Computed values

| Formula | Space group | Method | Result |
|---|---|---|---|
| Ag₄CdGe₂S₇ | Cc, #9 | r²SCAN | E_f -0.38 eV/atom |
| H₉KMg₃Rb₂ | R3̄m, #166 | r²SCAN | relative mass loss Δm/m0 for the first H₂ release step 0.69 % |